DFT results

- Bi1 Nb1 O6 Pb2 (P4/mmm): MACE-MPA-0 (machine-learned potential) lowest zone-center optical phonon frequency (negative if imaginary) -265.4 cm^-1
- BiSbSe3 (R3m), +1% biaxial strain in the (0001) plane, other dimensions held: PET-OMAD-S+D3(BJ) (machine-learned potential) lowest zone-center optical phonon frequency (negative if imaginary) 48.89 cm^-1
- Ga5AlNAs5 (Pm): GFN1-xTB (tight binding) lowest zone-center optical phonon frequency (negative if imaginary) 41.80 cm^-1
- YCoGa5 (P4/mmm): r2SCAN lowest zone-center optical phonon frequency (negative if imaginary) 87.73 cm^-1
- La2MnFeO6 (P4/mmm): CHGNet 0.3.0 (machine-learned potential) lowest zone-center optical phonon frequency (negative if imaginary) -118.0 cm^-1
- Al1 As2 Ga1 (P3m1): PET-OMat-S (machine-learned potential) lowest zone-center optical phonon frequency (negative if imaginary) 63.43 cm^-1
- Li2AuIn (F-43m), at 5 GPa: r2SCAN+SOC lowest zone-center optical phonon frequency (negative if imaginary) 137.7 cm^-1
- Ba1 O6 Sr1 Zr2 (R3m): rigid-ion Morse (force field) (remark: doubtful) lowest zone-center optical phonon frequency (negative if imaginary) -68.02 cm^-1
- Ba1 O2 S1 Sn1 (P4/mmm): CHGNet 0.3.0 (machine-learned potential) lowest zone-center optical phonon frequency (negative if imaginary) -166.9 cm^-1
- MgSnN2 (R3m): LDA lowest zone-center optical phonon frequency (negative if imaginary) 121.5 cm^-1
- Nb2O5 (niobium pentoxide) (Pmmn), +2% uniaxial deformation along [001], cell otherwise fixed: CHGNet 0.3.0 (machine-learned potential) lowest zone-center optical phonon frequency (negative if imaginary) 33.97 cm^-1
- HfSnO4 (Cmmm): PBE lowest zone-center optical phonon frequency (negative if imaginary) 113.5 cm^-1
- Au1 Cu1 Ge2 Zn2 (R3m): PET-OMat-S (machine-learned potential) lowest zone-center optical phonon frequency (negative if imaginary) 36.31 cm^-1
- Ba1 Li1 Nb1 O6 Ti1 (F-43m): PBEsol lowest zone-center optical phonon frequency (negative if imaginary) -211.2 cm^-1
- Mo1 Se4 W1 (P-6m2), under biaxial strain of +3.6% in the (0001) plane: PBE+D3(BJ) lowest zone-center optical phonon frequency (negative if imaginary) 26.25 cm^-1
- ZrTiSiGe (Pmm2): SevenNet-0 (machine-learned potential) lowest zone-center optical phonon frequency (negative if imaginary) 55.99 cm^-1
- Si1 Sn1 (Pmma), under biaxial strain of -2.4% in the (001) plane: LDA (remark: doubtful) lowest zone-center optical phonon frequency (negative if imaginary) 43.11 cm^-1
- CsPbClI2 (Pmmm): PBE lowest zone-center optical phonon frequency (negative if imaginary) -36.81 cm^-1
- Ti3Al (trititanium aluminide) (P6_3/mmc): PBEsol lowest zone-center optical phonon frequency (negative if imaginary) 142.0 cm^-1
- CuSiP2 (I-42d): PET-OMat-S (machine-learned potential) lowest zone-center optical phonon frequency (negative if imaginary) 95.30 cm^-1
- C2 Hf1 N3 Zr4 (R-3m): PET-OMat-S (machine-learned potential) lowest zone-center optical phonon frequency (negative if imaginary) 84.74 cm^-1
- HfTiN2 (P4/nmm), on the lattice of HfScN2: PET-MAD-S 1.6 (machine-learned potential) lowest zone-center optical phonon frequency (negative if imaginary) 94.93 cm^-1
- C1 N3 Nb4 (Pmm2): PET-MAD-S 1.6 (machine-learned potential) lowest zone-center optical phonon frequency (negative if imaginary) 121.3 cm^-1
- Co2 Fe3 Pd1 (P4/mmm): PET-OMat-S (machine-learned potential) lowest zone-center optical phonon frequency (negative if imaginary) 91.07 cm^-1